Computed values

[vdW-DF2] Ba2ScAsS5O (I4mm): D(E) averaged from about 0.4 eV below to about 0.4 eV above EF = 0.706 states/eV per atom